Calculated properties

With WC, we obtain for Co3Ga (Pm-3m) (+1% biaxial strain in the (001) plane) a density of electronic states g(E) within roughly 0.2 eV on either side of the Fermi level of 1.605 states/eV per atom, a Fermi velocity averaged over the Fermi surface of 1.479 10⁵ m/s, a degree of spin polarisation around E<sub>F</sub> of -82.31 %, a maximum local spin moment of 1.400 μ_B, a magnetocrystalline anisotropy energy (positive for an easy axis) of 0.000 meV per atom and a MCA energy density (+ easy axis, − easy plane) of -0.006 MJ/m³. Calculations on Bi<sub>2</sub>GeTe<sub>4</sub> (R-3m, no. 166) with r2SCAN+rVV10 yield a formation enthalpy of -0.19 eV atom⁻¹. As measured, it has a formation enthalpy of -114 kJ/mol. Calculations on CeNi (Pm-3m) with HSE06 yield a formation enthalpy of -0.15 eV atom⁻¹. Experimentally, CeNi (CrB type, Cmcm) has a formation enthalpy of -60.6 kJ/mol. With PBEsol, we obtain for AgAl<sub>8</sub>CoNi<sub>4</sub> (P2/m, no. 10) a cell volume per atom of 13.4 Å3/atom.